{"compound": "3-atom Ir cluster on TiN(111), with a full layer of O in the places of the next N, and H on one O in three", "system": "lowest flat-lying form", "method": "r2SCAN+rVV10", "remark": "an idealized termination", "shortest Ir-Ir distance within the cluster [Å]": 2.25, "shortest distance to a surface O atom [Å]": 2.01, "net Bader charge on the cluster [e]": 0.35, "net Hirshfeld spin moment on the cluster [μB]": 1.6, "adhesion energy against the free cluster frozen in this shape (positive if bound) [eV]": 2.73}
{"compound": "a-SiO2 with an OH site density of 4.1 sites/nm²", "system": "reaction Ru(tmm)(CO)3 → Ru(tmm)(CO)2* + CO (Ru(tmm)(CO)3 = tricarbonyl(trimethylenemethane)ruthenium) at a full inhibitor layer of pivalic acid (bound by tBuCOOH + OH* → C5H9O2* + H2O; 2.8 per nm²), 1.45 nm² cell", "method": "r2SCAN+rVV10", "remark": "one patch of a glass that a learned potential made; the slab has a lower form", "reacting Ru-O distance at the transition state [Å]": 2.88, "reacting Ru-C distance at the transition state [Å]": 3.04}
{"compound": "an isolated pair of neutral Ca and Ta atoms", "system": "lowest electronic state found, head-on collision, by centre-of-mass energy", "method": "scalar-relativistic CCSD(T)", "remark": "not checked against measurements", "distance of closest approach (at 300 eV) [Å]": 0.840, "distance of closest approach (at 1000 eV) [Å]": 0.608, "distance of closest approach (at 3000 eV) [Å]": 0.4331}
{"compound": "am-Ga2O3", "system": "Ga atom (neighbours O at 1.86, 1.89, 1.89, 1.94 and 2.03 Å; nearest metal Ga at 2.66 Å; 3.52 Å from the defect) at an O vacancy (charge +1; the missing O was bonded to 2 Ga; nearest metals Ga at 1.7 Å, Ga at 1.9 Å, Ga at 3.0 Å, Ga at 3.5 Å and Ga at 3.6 Å)", "method": "LAK on r2SCAN geometries", "remark": "a learned potential made the glass; this form is never the stable one in HSE06", "net s spin on the atom (in its PAW sphere) [electrons]": -0.001, "net p spin on the atom (in its PAW sphere) [electrons]": -0.001, "net d spin on the atom (in its PAW sphere) [electrons]": 0.000}
{"compound": "a-InGaZnO4 model prepared by cooling at 270 K/ps", "system": "O atom (bonded to 1 In and 2 Ga; 3.91 Å from the defect) at interstitial H (charge +1; as a hydroxyl; nearest metals Ga at 2.5 Å, In at 2.7 Å, Zn at 3.0 Å, In at 3.2 Å and Ga at 3.6 Å)", "method": "LAK on r2SCAN geometries", "remark": "such values missed their lab check; a learned potential made the glass", "quadrupole coupling C_Q of ¹⁷O [MHz]": 4.50}
{"compound": "Al2O3/SiO2 (IL)/Si(001)", "system": "Al atom (bonded to 4 O at 1.75 to 1.87 Å; 0.7 Å into the amorphous Al2O3 from the SiO2/Al2O3 interface nearest the channel's lower face) in a stack", "method": "PBEsol ΔSCF on HSE06 geometries", "remark": "atoms' shifts narrowly missed their lab check; one small model of the interface; a final state kept from drawing electrons into an empty level; the frozen core made Al's shifts 12% off in test molecules", "core-level Al 2p binding-energy shift (relative to the mean line inside the amorphous Al2O3) [eV]": 0.78, "initial-state part of the Al 2p shift (relative to the mean line inside the amorphous Al2O3) [eV]": 0.72, "final-state (screening) part of the Al 2p shift (relative to the mean line inside the amorphous Al2O3) [eV]": 0.06}
{"compound": "native copper oxide modeled as Cu2O(100) with 5.6 bridging OH nm⁻²", "system": "reaction [C6H6N]* + Ru(EtCp)2 → EtCp* + [C6H6N]Ru(EtCp) (Ru(EtCp)2 = bis(ethylcyclopentadienyl)ruthenium) at a full inhibitor layer of aniline (bound by aniline + OH* → C6H6N* + H2O; 4.2 per nm²), less one molecule per cell,, 1.43 nm² cell, gas at 10 Pa", "method": "transition-state theory on optB88-vdW//r2SCAN+rVV10", "remark": "not checked against measurements; a surface atom is drawn up, over an unknown barrier; from a constrained structure, not a true saddle; with estimated vibrations", "log10 of the rate constant of the reaction from the adsorbed state in s⁻¹ (250 °C)": -33.1}
{"compound": "PtTl2", "space_group": "I4/mcm", "system": "r2SCAN structure", "method": "PBEsol", "ballistic conductance per area (across the (001) plane) [×10¹⁵ S/m²]": 0.412, "ballistic conductance per area (across the (100) plane) [×10¹⁵ S/m²]": 0.516, "ballistic conductance per area (across the (110) plane) [×10¹⁵ S/m²]": 0.489, "ballistic conductance per area (across the (101) plane) [×10¹⁵ S/m²]": 0.435, "ballistic conductance per area (across the (111) plane) [×10¹⁵ S/m²]": 0.460}
{"compound": "free-standing (111) slab of polar orthorhombic (Pca21) ZrO2 with 5 cation layers", "system": "polar axis c, with 1 × (O added as a peroxide) on each face per 46 Å² cell", "method": "PBEsol on r2SCAN+rVV10 geometries", "remark": "not checked against measurements; it may have no barrier to the lower form; only metastable", "vacuum level at the polarization's positive face minus that at its negative face [eV]": -1.69}
{"compound": "Mo2N", "space_group": "I41/amd, no. 141", "method": "PBEsol", "remark": "the lattice has imaginary phonons at 295 K in one or more functionals", "lattice constant a [Å]": 4.2139, "lattice constant c [Å]": 7.953, "experimental value": "a = 4.21, c = 8.06 Å (tetragonal)"}
{"compound": "InCl3 adsorbed on bare anatase TiO2(101)", "system": "coverage 0.86 per nm², intact", "method": "ωB97M-V//r2SCAN+rVV10", "remark": "not checked against measurements; counts from the monomer, though the vapour can be largely dimers", "adsorption energy (negative if bound) [eV]": -2.26}
{"compound": "Mg-Hf co-doped wurtzite AlN with 4.17% Mg and 4.17% Hf on the cation sites", "system": "stress-free, one quasi-random Al44Mg2Hf2N48 cell, lowest unconstrained path found for polarization reversal in 48 formula units", "method": "r2SCAN+rVV10", "volume per cation site (at the transition state) [Å³]": 21.66, "c/a ratio (at the transition state)": 1.607, "calculated band gap (at the transition state) [eV]": 4.04}